ScBr3 (R-3) | r2SCAN+rVV10 | magnetization M 0.00 μB/atom
rhombohedral Li2SrMgF6 (R3, no. 146) | DFT-HSE06 | magnetization M 0.00 μB/atom